Computed values

compound  space group  case  method  ionization energy [eV]
monoclinic Zn$_{5}$CrSn$_{5}$N$_{12}$(010)  Pc  without spin polarization  r2SCAN  5.2
orthorhombic CaAlTiN$_{3}$(132)  Cmcm  -  r2SCAN  5.1
monoclinic HgSnS(10$\bar{1}$)  P2$_{1}$/m  -  r2SCAN+rVV10  4.3
cubic Rb$_{2}$LiSbF$_{6}$(110)  Fm$\bar{3}$m  -  r2SCAN+rVV10  6.3
rhombohedral Sc$_{2}$Se$_{2}$S(0001)  R$\bar{3}$m  -  r2SCAN+rVV10  6.8
Li3LaTi2Nb2O12  Pn-3  (100) surface  r2SCAN  5.9
tetragonal ordered Na$_{0.5}$Li$_{1.5}$AgSb(112)  P$\bar{4}$m2  -  r2SCAN+rVV10  3.5
hexagonal Li2O2  P63/mmc  (10-10) surface  r2SCAN+rVV10  3.6